DFT results

SiHMe3 adsorbed on fluorinated α-Al2O3(0001), with 15.3 bridging F per nm² (coverage 0.73 per nm², intact) was studied in RPBE-D3//r²SCAN+rVV10 (remark: not checked against measurements), where its adsorption energy (negative if bound) equals -0.30 eV.
Within r²SCAN+rVV10, a C atom (in C5H7O2; bonded to 3 H and C; one of 2 alike) of reacted acetylacetone (enol) (split into C5H7O2 (on Ga) and H (on O)) on bare β-Ga2O3(010) (coverage 0.73 per nm²) (remark: the surface is metastable, as it has a lower form; other products may be lower) is found to have a shortest bond length C-H of 1.09 Å, a longest bond length C-H of 1.10 Å, a bond length C-C of 1.48 Å and a height above the adsorbate-free surface's top heavy atom of 2.6 Å.
Within optB88-vdW//r²SCAN+rVV10, tricarbonyl(trimethylenemethane)ruthenium adsorbed on a full inhibitor layer of butyltrihydroxysilane (bound by Si(nBu)(OH)3 → SiC4H11O3* + H*; 2.8 per nm²) on methylated a-SiO2 slab modeling SiOCH, bearing 2.8 Si-CH3 groups and 1.4 OH groups per nm² (1.45 nm² of surface per supercell) (remark: not checked against measurements; one patch of a glass that a learned potential made; the slab may have a lower form) is found to have a molecular adsorption energy (negative if bound) of -0.82 eV.
Within r²SCAN+rVV10, Mo lattice-matched in-plane to an Al(111) substrate (remark: this method missed its lab check on wetting) is found to have an energy per atom to add monolayer 1 from the unstrained bulk metal (negative if it wets) of 1.04 eV, an energy per atom to add monolayer 2 from the unstrained bulk metal of 0.14 eV, an energy per atom to add monolayer 3 from the unstrained bulk metal of 0.38 eV, a change in surface energy from the first monolayer, against the bulk metal of 2.43 J/m², a binding energy per atom of the first monolayer against free atoms (positive if bound) of 4.94 eV and an energy per atom to bury the first monolayer under the substrate's top layer of -1.11 eV.
HfCl4 adsorbed on a full inhibitor layer of bis(dimethylamino)dimethylsilane (bound by SiMe2(NMe2)2 → SiC6H17N2* + ½ H2; 1.9 per nm²), less one molecule per cell, on bare Ru(0001) (1.57 nm² cell, gas at 10 Pa) was studied in transition-state theory on optB88-vdW//r²SCAN+rVV10 (remark: not checked against measurements; with estimated vibrations), where its log10 of the equilibrium fractional coverage by the intact molecule, ignoring reactions (250 °C) equals 0.0.
interstitial-type O defect near the boundary of non-crystalline SiO2 on non-crystalline InGaZnO4 (z = 3.0 Å into a-InGaZnO4 (z = 0 at interface 2), bonding neighbors: q = +1, 1 In + 1 O, and q = -2, 3 In) was studied in HSE06 hybrid DFT (remark: one site in one model; includes a wider rearrangement of the stack; not converged with the cell's size; its depth differs with its charge; this method missed its lab check), where its effective correlation energy U (charge -1) equals -1.63 eV.
A lattice O atom given an initial recoil energy in HfO2 (baddeleyite structure, monoclinic angle β = 99°, a < b < c, 0 K, cell size 192 atoms, knock-on atom 4-coordinated by hafnium, initial kinetic energy 20.6 eV, directed about 3° from [001] and 50° from one of its outward bond vectors, recoil axis offset 0.2 Å from the oxygen atom 2.6 Å ahead, single simulation) was studied in r2SCAN meta-GGA (remark: not checked against measurements), where its energy stored in the relaxed damage equals 5.34 eV.
Within rev-vdW-DF2, I_Al in IrAl(110) (Al/Ir-terminated, site depth 2.2 Å) (remark: metastable, as the impurity lies over 1 eV lower away from the site) is found to have a height of I above the clean surface's top atoms of -1.94 Å, a displacement of I from the lattice site of 0.30 Å, a distance from I to the nearest Ir of 2.52 Å, a distance from I to the nearest Al of 3.06 Å, a Bader charge of I of 0.46 e and a largest displacement of a host atom of 0.29 Å.
Within r2SCAN meta-GGA, a Zn atom (bonded to 5 O; 3.17 Å from the defect) at an O vacancy (charge +2; the missing O was bonded to 1 In, 1 Ga and 2 Zn; nearest metals In at 2.4 Å, Zn at 2.4 Å, Ga at 2.6 Å, Zn at 3.0 Å and Zn at 3.2 Å) in InGaZnO4 quenched into the amorphous state at 270 K ps⁻¹ (remark: such values missed their lab check; a learned potential made the glass) is found to have a quadrupole coupling C_Q of ⁶⁷Zn of -23.6 MHz and a field-gradient asymmetry η of 0.30.
Within r²SCAN+rVV10, one Mo atom adsorbed on a freestanding 1H-MoS2 monolayer bearing one upper-surface V_S, at 6% biaxial tension (at the saddle point for penetration through the sheet) is found to have a height above the sheet's mid-plane of -0.59 Å, a Bader charge of Mo of 0.85 e, a Hirshfeld moment of Mo of 0.13 μB, a net spin moment of 0 μB, a shortest Mo-S distance of 2.40 Å and a shortest Mo-Mo distance of 2.42 Å.
Li5N3Ni3 in P-62m ((11-20) single crystal, transport along [0001], fully diffuse surface scattering (p = 0)) was studied in r²SCAN + a Boltzmann size-effect model (remark: not checked against measurements; its bulk resistivity comes from a calculation that missed its lab check), where its thin-film resistivity at 295 K (5 nm thick) equals 1.63 μΩ cm, its thin-film resistivity at 295 K (10 nm thick) equals 1.30 μΩ cm and its thin-film resistivity at 295 K (20 nm thick) equals 1.12 μΩ cm.
Within r2SCAN meta-GGA, Si2W in I4/mmm (C11b structure, equibiaxial tension in the (001) plane, out-of-plane stress relaxed) is found to have a stiffness of the softest long-wavelength acoustic wave (at 8% biaxial strain) of 111.2 GPa and a stiffness of the softest long-wavelength acoustic wave (at 12% biaxial strain) of 70.3 GPa.
self-trapped holes (a peroxide at charge +2) in amorphous In-Ga-Zn oxide (In:Ga:Zn = 4:2:3) was studied in HSE06 (relaxed in HSE06) (remark: a learned potential made the glass; not checked against measurements, and a related check on crystals missed), where its standard deviation over sites at the top of the valence band of the transition level (+2/0) equals 0.19 eV, its standard deviation over sites at the top of the valence band of the transition level (+2/+1) equals 0.27 eV, its standard deviation over sites at the top of the valence band of the transition level (+1/0) equals 0.12 eV, its standard deviation over sites at the top of the valence band of the transition level above valence band (+2/0) equals 0.18 eV, its standard deviation over sites at the top of the valence band of the transition level above valence band (+2/+1) equals 0.21 eV and its standard deviation over sites at the top of the valence band of the transition level above valence band (+1/0) equals 0.11 eV.
A Zn atom (bonded to 5 O; to 4 O without the defect; 3.06 Å from the defect) at interstitial H (charge -1; as H on metal; nearest metals Ga at 1.6 Å, In at 1.9 Å, Ga at 2.7 Å, Zn at 3.1 Å and Ga at 3.2 Å) in amorphous In-Ga-Zn oxide (In:Ga:Zn = 2:2:1) was studied in LAK on r²SCAN geometries (remark: such values missed their lab check; a learned potential made the glass; usually not the lowest form at this charge), where its quadrupole coupling C_Q of ⁶⁷Zn equals 22.9 MHz.
Within RPBE//rev-vdW-DF2, CH3C(C)CH2(a) → CH3C(C)CH(a) + H(a) on the Al-terminated (110) face of Al3Ti is found to have an activation barrier from the adsorbed reactant of 1.33 eV.
Within rev-vdW-DF2//r²SCAN+rVV10, the removal of one surface atom as H2O(g) on hydroxylated rutile SnO2(110), with 4.7 terminal OH and 4.7 bridging OH per nm², after adsorbing 1.6 HCl per nm² (periodic surface cell, 1.29 nm² in area) (remark: not checked against measurements; an upper bound; sensitive to the slab's thickness) is found to have a removal energy (at the easiest site found, with any ligands taken from the surface) of 0.89 eV.
Within rev-vdW-DF2, CHC* on Ir(111) (slab area 1.03 × 10⁻¹⁴ cm² per cell) (remark: the surface itself rearranges) is found to have a mean formation energy per adsorbate (4.8 per nm², against CH4(g) and H2(g)) of 2.75 eV, a mean formation energy per adsorbate (5.8 per nm², against CH4(g) and H2(g)) of 2.85 eV, a mean formation energy per adsorbate (6.8 per nm², against CH4(g) and H2(g)) of 3.04 eV and a mean formation energy per adsorbate (8.7 per nm², against CH4(g) and H2(g)) of 3.34 eV.
the reaction Ti(CH3)(Cp)* → Ti(Cp)* + CH3* on Si-terminated C54-TiSi2(111) was studied in RPBE//rev-vdW-DF2, where its activation barrier from the adsorbed reactant equals 0.12 eV.
A Si atom (bonded to 1 H at 1.50 Å and 4 N at 1.78 to 1.91 Å; bonded to the added H; 1.5 Å into the amorphous Si3N4 from the interface) at interstitial H (charge -1; 1.1 Å into the amorphous Si3N4 from the interface) in a stack of Si3N4 on Si(001) was studied in r²SCAN ΔSCF on HSE06 geometries (remark: atoms' shifts narrowly missed their lab check; one small model of the interface; the frozen core made Si's shifts 12% too large in test molecules), where its core-level Si 2p binding-energy shift (relative to the same atom without the defect) equals -1.20 eV.
Substitutional Zr solute on the Os site at the (0001) deformation fault (I2) in Os in P63/mmc was studied in PBEsol on r²SCAN geometries (remark: not checked against measurements), where its segregation energy (on the site nearest the fault plane, negative if bound) equals -0.636 eV.
MoCl5 adsorbed on a full inhibitor layer of hexafluoroacetylacetone (enol) (bound by Hhfac → C5HO2F6* + ½ H2; 2.0 per nm²) on bare W(110) surface (1.48 nm² of surface per supercell) was studied in rev-vdW-DF2//r²SCAN+rVV10 (remark: not checked against measurements), where its molecular adsorption energy (negative if bound) equals -2.39 eV.
An O atom (bonded to 1 Zr at 2.01 Å and 2 Hf at 2.05 to 2.21 Å; 4.6 Å into the amorphous Hf0.5Zr0.5O2 from the SiO2/Hf0.5Zr0.5O2 interface nearest the channel's upper face) in a stack of Hf0.5Zr0.5O2/SiO2/(001) Si heterostructure was studied in PBEsol ΔSCF on HSE06 geometries (remark: atoms' shifts narrowly missed their lab check; one small model of the interface; a final state kept from drawing electrons into an empty level; includes this model's interface dipole), where its core-level O 1s binding-energy shift (relative to the mean line inside the amorphous SiO2 on the channel's upper face) equals -1.12 eV, its initial-state part of the O 1s shift (relative to the mean line inside the amorphous SiO2 on the channel's upper face) equals 0.20 eV and its final-state (screening) part of the O 1s shift (relative to the mean line inside the amorphous SiO2 on the channel's upper face) equals -1.32 eV.
Si substituting for Mo at the asymmetric 60° grain boundary (-9 3 4)/(-5 -1 20) in C11b MoSi2 (antisite coverage 1.66 atoms/nm², most stable arrangement identified) was studied in LAK + Landauer transport (remark: the same calculation in r2SCAN missed its lab check on pure metals' clean boundaries; includes any change in the boundary's own structure; sensitive to the cell, as the crystal has few channels; may not be converged), where its specific resistance added to the clean boundary's equals 102.3 fΩ m².
Li-Ti co-doped h-BN-like AlN (4.17% Li, 8.33% Ti of cation sites), constrained to be planar (σ = 0, single SQS configuration, Al42Ti4Li2N48) was studied in HSE06 on r²SCAN+rVV10 geometries (remark: not checked against measurements), where its highest filled level relative to the wurtzite phase's (aligned at the anions) equals 0.43 eV and its lowest empty level relative to the wurtzite phase's (aligned at the anions) equals -0.30 eV.
A Ti_i center in beta-N4Si3 (net spin moment: 2 μB for charge +2, 3 μB for charge +1) was studied in HSE06 hybrid DFT, where its transition level above valence band (+2/+1) equals 2.77 eV and its transition level below conduction band (+2/+1) equals 2.99 eV.
Within PBE0-D3(BJ)//ωB97X-D3(BJ), gaseous MoCpF2⁺ (triplet, cation of: (cyclopentadienyl)difluoromolybdenum) (remark: the singlet is spin-contaminated, so the true gap may differ much; a ground state's spin is unsure) is found to have an electronic energy of the singlet relative to the triplet of 0.21 eV.
the gas-phase dissociative electron attachment e⁻ + Mo(allyl)3 → Mo(allyl)2 + allyl⁻ was studied in B2GP-PLYP-D3(BJ)//ωB97X-D3(BJ) (remark: not checked against measurements; a ground state's spin is unsure), where its thermochemical threshold energy at 0 K equals 2.34 eV.
Within ωB97X-D3(BJ), gaseous SiMe3I⁻ (doublet, in loosely held pieces, anion of: iodotrimethylsilane) (remark: the ion is at best metastable) is found to have a shortest Si-C distance of 1.877 Å and a Si-I distance of 4.302 Å.
rock-salt-structured MgO with Mg-site Be substitution (4 in 16 f.u.) (coherent (001) epilayer on TiN, single SQS cell with P1 symmetry) was studied in DD-PBE0 on r²SCAN+rVV10 geometries (remark: not checked against measurements), where its calculated band gap equals 7.74 eV.
a single gold adatom on the hydrogen-terminated (111) surface of silicon (one hydrogen atom per top-layer atom) was studied in r²SCAN+rVV10, where its distance to the nearest H atom (at the easiest hop's saddle) equals 1.61 Å, its height above the clean surface's outermost atom (at the easiest hop's saddle) equals 0.13 Å, its Bader charge (at the easiest hop's saddle) equals -0.27 e and its magnitude of its Hirshfeld spin moment (at the easiest hop's saddle) equals 0.09 μB.
Within r2SCAN meta-GGA, an O atom (bonded to 1 Ga and 3 Zn; 2.69 Å from the defect) at an O vacancy (charge +2; the missing O was bonded to 3 Ga and 1 Zn; nearest metals Ga at 2.1 Å, Ga at 2.3 Å, Ga at 2.8 Å, Zn at 2.9 Å and Ga at 3.1 Å) in amorphous ternary oxide containing gallium and zinc in a mole ratio of 5 to 1 (remark: such values missed their lab check; a learned potential made the glass; includes a lasting rearrangement of the glass) is found to have a quadrupole coupling C_Q of ¹⁷O of -2.71 MHz and a field-gradient asymmetry η of 0.73.
the isolated neutral Li–Cr diatomic system (head-on approach along the lowest potential curve found, at the stated c.m. energy) was studied in scalar-relativistic PBE0 (remark: not checked against measurements), where its distance of closest approach (at 1000 eV) equals 0.2572 Å and its distance of closest approach (at 3000 eV) equals 0.1443 Å.